According to HSE06, Be substituting for Zn in ZnTe (F-43m) (1 in 16) has a substitutional energy of 0.37 eV.
At the r²SCAN level, the point defect B_{Si} in AsCdPSi (I2₁2₁2₁, No. 24) (1-in-10 replacement) shows a calculated max. energy gap near E_F of 1.422 eV and a calculated highest occupied to lowest unoccupied eigenvalue gap of 0.000 eV.
According to r2SCAN+SOC, the Sc-Hf-Pt-Pd compound ScHfPtPd (F4̄3m, No. 216) has a D(E) averaged from about 0.4 eV below to about 0.4 eV above E_F of 0.754 states/eV per atom.
At the MS0 level, the point defect Se_{O} (site 2 of 2) in 6H-BaO₃Ru (P6₃/mmc, No. 194) (1-in-18 replacement) shows a D(E) averaged from about 0.4 eV below to about 0.4 eV above E_F of 0.662 states/eV per atom.
At the LDA level, the Ni-Zn-Al compound Ni₂ZnAl₂ (P4/mbm, No. 127) shows a D(E) averaged from about 0.4 eV below to about 0.4 eV above E_F of 0.251 states/eV per atom.
At the PET-MAD-S 1.6 (machine-learned potential) level, the (100) facet of niobium titanium molybdenum carbide (Nb₂TiMoC₄) (I4̄m2, No. 119) (thickness t = 6.6 Å) shows a surface energy of 1.43 J m-2.
At the TASK level, the (110) facet of Ta-Nb-W-Ru compound TaNbWRu (F4̄3m, No. 216) (thickness t = 4.5 Å) shows a D(E) averaged from about 0.2 eV below to about 0.2 eV above E_F of 0.981 states/eV per atom.
According to LDA, a neutral Sc interstitial in Sc2BiSbTe6 (Cm) (30-atom cell) (remark: doubtful) has a net spin magnetization integrated over the cell of 0.013 Bohr magnetons and a largest on-site spin moment of 0.001 Bohr magnetons.
At the r²SCAN level, CaMnF6 (R-3) shows a calculated max. energy gap near E_F of 3.582 eV and a calculated highest occupied to lowest unoccupied eigenvalue gap of 3.582 eV.
At the TASK level, the Mg-Ni compound MgNi (P6₃/mmc, No. 194) shows a D(E) averaged from about 0.4 eV below to about 0.4 eV above E_F of 0.659 states/eV per atom.
According to LDA, the (100) surface of LaPd2SbP (P4/nmm) (4.5 Å film) has a D(E) averaged from about 0.2 eV below to about 0.2 eV above E_F of 0.557 states/eV per atom.
At the r²SCAN level, the neutral point defect V_{Si} in Ba₃Cl₂Si (Immm, No. 71) (30-atom supercell, referenced to the pure elements) shows an E_form of 1.47 eV.
According to GGA-PBEsol, a thin (0001)-oriented layer of scandium iridium silicide (Sc₄Ir₂Si) (film thickness ~15 Å, plane indexed on the ordered lattice, Hf replacing the outermost Sc atoms) has a D(E) averaged from about 0.2 eV below to about 0.2 eV above E_F of 0.704 states/eV per atom.
According to r²SCAN, the neutral point defect V_{Sr} (next to 4 Sn and 12 Zn) in Sr-Zn-Sn compound Sr₂Zn₅Sn₃ (P4mm, No. 99) (30-atom supercell, referenced to the pure elements) has an E_form of 3.25 eV.
At the r2SCAN+rVV10 level, the Co-Ag-Al compound CoAgAl₂ (I4̄m2, No. 119) shows a D(E) averaged from about 0.2 eV below to about 0.2 eV above E_F of 0.369 states/eV per atom and a mean Fermi velocity ⟨v_F⟩ of 5.188 10⁵ m/s.
At the HSE06 level, the (112̄0) facet of zinc tungsten nitride (ZnWN₂) (P6₃/mmc, No. 194) (thickness t = 4.3 Å) shows a calculated energy gap of 0.65 eV.
According to GGA-PBEsol, As substituting for S (site 3 of 3) in a sheet of N2S3Cl2 (1 in 15) (remark: doubtful) has a valence band maximum below the vacuum level of 5.45 eV.
At the HSE06 level, titanium tungsten oxide (Ti₇WO₁₆) (P1, No. 1) shows a largest on-site spin moment of 1.257 Bohr magnetons.
At the r²SCAN level, the (100) surface of FeCo3Pd3 (Imm2) (6.6 Å film) shows a magnetization M of 1.43 Bohr magnetons per atom.
According to PET-OMat-S (machine-learned potential), the (100) facet of scandium iron silicide (ScFeSi) (P4/nmm, No. 129) (thickness t = 9.7 Å) has a surface energy of 1.93 J m-2.
At the r2SCAN+D3(BJ) level, the point defect P_{Se} (3-fold site) in bismuth selenide (Bi₁₀Se₃) (R3̄m, No. 166) (1-in-12 replacement) shows a substitutional energy of 1.01 eV.
At the r²SCAN level, MoN₂Na₄S₂ (P1̄, No. 2) (remark: doubtful) shows a hole effective mass m_h* harmonically averaged over directions of 4.312 m₀.
According to r²SCAN, barium calcium fluoride (Ba₂CaF₆) (Immm, No. 71) has an a-axis lattice constant of 4.217 angstrom, a cell parameter along the b axis of 5.993 angstrom and a c-axis lattice parameter of 12.50 angstrom.
According to GGA-PBEsol, tungsten molybdenum chromium nitride (W₃Mo₃Cr₂N₈) (P3m1, No. 156) has a bulk modulus K of 383 GPa.
According to BEEF-vdW, the (100) facet of Sr-Ag-In compound SrAg₅In (I4̄m2, No. 119) (thickness t = 3.6 Å) (remark: doubtful) has a D(E) averaged from about 0.2 eV below to about 0.2 eV above E_F of 0.460 states/eV per atom.
According to vdW-DF3-opt1, the (100) facet of calcium palladium gallium germanide (CaPdGa₂Ge) (I4mm, No. 107) (thickness t = 4.1 Å) has a work function Φ of 3.95 eV.
According to r²SCAN, the neutral point defect Inᵢ in Sr-Ag-In compound Sr₃Ag₂In₉ (C2/m, No. 12) (28-atom supercell, referenced to the pure elements) has an E_form of 1.40 eV.
At the optPBE-vdW level, the neutral point defect Gaᵢ in Mg-In-Ga compound Mg₆In₂Ga (P6̄2m, No. 189) (27-atom supercell, referenced to the pure elements) (remark: doubtful: it includes the strain energy of another functional's geometry) shows an E_form of 1.55 eV.
According to BEEF-vdW, V2CuAl (P4/mmm) has a D(E) averaged from about 0.4 eV below to about 0.4 eV above E_F of 0.890 states/eV per atom.
At the r2SCAN+D3(BJ) level, the neutral point defect V_{Te} in BrSbTe (C2/m, No. 12) (simulation box of 36 atoms) shows a mean outward relaxation of the nearest neighbours around the defect of -0.230 angstrom and a maximum host-atom displacement Δr_max of 0.559 angstrom.
According to HISS, the neutral point defect V_{As} (site 8 of 8) in indium aluminum arsenide (In₅Al₃As₈) (Pm, No. 6) (simulation box of 32 atoms) (remark: doubtful) has a net spin magnetization integrated over the cell of 0.500 Bohr magnetons and a largest on-site spin moment of 0.053 Bohr magnetons.
According to HSEsol, the (11-20) surface of CdHg2ZnS4 (P3m1) (4.0 Å film) has an EA of 3.65 eV.